Simulation summary

Calculations on InGaP2(001) [zincblende (100)] with an InP(100) overlayer, coincidence cell 4 with r2SCAN+rVV10 (remark: not checked against measurements) yield a VBO (film − the substrate) of -0.03 eV and a CBO (film − the substrate) of -0.36 eV.